When Al3GaP4 (P-43m) is calculated with PBE, the alloy formation enthalpy from the F-43m parent compounds AlP and GaP is 2.218 meV atom⁻¹.